Computed values

With r2SCAN+rVV10, we obtain for a neutral Se vacancy in Cu2MgSiSe4 (Pmn21) (Se-rich) a ΔEf of 2.9 eV. With DFT (PBEsol), we obtain for a neutral missing aluminum atom in Nb2AlC MAX phase (under aluminum-rich conditions) a ΔEf of 3.3 eV. With r2SCAN meta-GGA, we obtain for a neutral Sr vacancy in Sr3OTe2 (Pnma) (Sr-rich) a ΔEf of 6.1 eV. Calculations on a neutral N vacancy in Hf2ZnN (Cmcm) (N-rich) with r2SCAN meta-GGA yield a ΔEf of 3.9 eV. Calculations on a neutral missing sulfur atom in Na2AsS3 (#12) (under sulfur-rich conditions) with r2SCAN meta-GGA yield a ΔEf of 0.7 eV. With r2SCAN+rVV10, we obtain for a neutral Zn vacancy in Mg2CdZnS4 (Pmn21) (Zn-rich) a ΔEf of 4.9 eV. With r2SCAN+rVV10, we obtain for a neutral Ag vacancy in Ag3NbTe4 (P-43m) (Ag-rich) a ΔEf of 0.8 eV. Calculations on a neutral Ag vacancy in Ag3HfF7 (Cm) (Ag-rich) with r2SCAN+rVV10 yield a ΔEf of 1.5 eV.